Q: What does RPBE give for F at the Cu/β-Si3N4 coincidence phase boundary, (111) plane of Cu against (0001) plane of β-Si3N4 (one solute atom per 0.50 nm², with Si3N4 strained -0.3% and -0.3% to fit a 9:1 surface-cell match at 0° rotation) (remark: not checked against measurements; an idealized interface, with no sites tried inside the Si3N4)?
A: The segregation energy at the most stable site, relative to a substitutional site in bulk Cu (negative = favorable segregation) is -2.70 eV.

Task: estimate the DFT-r2SCAN result for Ti at the Σ13 (431)[-111] symmetric tilt grain boundary in fcc Cu (substituting for Cu 3.1 Å from the boundary plane, one solute atom per 0.98 nm²) (remark: this method missed its lab check).
Answer: E_seg vs. substitutional solute in bulk Cu (E_seg < 0: segregation favored) -0.24 eV

Task: estimate the DFT-r2SCAN result for Ag at the coincidence interface of Cu(111) with Ta-terminated rock-salt TaN(111) (one solute atom per 0.72 nm², matched at 13:9 surface cells, rotated by 13.9°, TaN strained by -2.3% and -2.3%) (remark: not checked against measurements; an idealized interface, with no sites tried inside the TaN; the partner has distorted).
Answer: segregation energy at the most stable site, relative to a substitutional site in bulk Cu (negative = favorable segregation) -0.14 eV

Task: estimate the DFT-r2SCAN result for germanium at the coincidence-lattice interface between the (111) face of Cu and the (0001) face of Ru (substituting on the most compressed Cu site, one solute atom per 0.72 nm², matched at 13:12 surface cells, rotated by 16.1°, Ru strained by -2.7% and -2.7%) (remark: not checked against measurements; an idealized interface, with no sites tried inside the Ru).
Answer: E_seg vs. substitutional solute in bulk Cu (E_seg < 0: segregation favored) 0.02 eV

Task: estimate the DFT-r2SCAN result for Ag at the coincidence interface of Cu(111) with Ti-terminated TiN(111) (substituting on the most open Cu site, one solute atom per 0.66 nm², matched at 4:3 surface cells, rotated by 30°, TiN strained by -2.4% and -2.4%) (remark: not checked against measurements; an idealized interface, with no sites tried inside the TiN).
Answer: E_seg vs. substitutional solute in bulk Cu (E_seg < 0: segregation favored) -0.03 eV

Task: estimate the DFT-PBEsol result for Ag at the coincidence-site-lattice (CSL) interface of Cu(111) and trigonal Ta2N(0001) with Ta termination (one solute atom per 0.72 nm², with Ta2N strained -1.2% and -1.2% to fit a 13:9 surface-cell match at 13.9° rotation) (remark: not checked against measurements; an idealized interface, with no sites tried inside the Ta2N).
Answer: segregation energy at the most stable site, relative to a substitutional site in bulk Cu (negative = favorable segregation) -0.16 eV

Task: estimate the DFT-r2SCAN result for In at the coincidence interface of Cu(111) with bcc Ta(110) (substituting on the most open Cu site, one solute atom per 0.78 nm², matched at 14:10 surface cells, rotated by 10.2°, Ta strained by 3.1% and -2.7%) (remark: not checked against measurements; an idealized interface, with no sites tried inside the Ta).
Answer: E_seg vs. substitutional solute in bulk Cu (E_seg < 0: segregation favored) -0.30 eV